First-principles data

crystal, symmetry, system, method, result
CrP2, P6_3/mmc, -, r2SCAN, hole eff. mass (directional harmonic avg.) 0.680 m0; isotropic shear modulus μ (Hill approximation) 76.55 GPa; VRH Young's modulus 196.3 GPa; elastic tensor component C11 188.1 GPa; elastic tensor component C12 107.2 GPa
Ga3Fe, P4_2/mnm, -1.5% uniaxial strain along [100], r2SCAN, electron band mass 0.92 m0
Ga2Zr2Fe, P4/mbm, on the lattice of FeTi2Ga2, MS-PBEl, magnetic moment 0.18 μB/atom
Al5GaPN2Sb3, Cm, -, LAK, calculated energy gap 0.00 eV
NiRuDy, Imma, -3.6% biaxial strain in the (100) plane, PBEsol, average in-plane stress (tensile positive) -6.449 GPa
Cd3BeTe4, I-42m, +3.38% shear strain between [100] and [001], SCAN+rVV10, calculated energy gap 1.34 eV
stannite Cu2HgSnSe4, I-42m, "+2.4% biaxial strain in the (001) plane, other dimensions held", r2SCAN, mean nearest-neighbor separation 2.517 Å; distance from mercury to the closest atom in its first coordination shell 2.735 Å; d_max from Hg to its first coordination shell 2.735 Å
ordered In0.5Al0.5S, Ima2, -, rev-vdW-DF2, formation enthalpy -0.92 eV per atom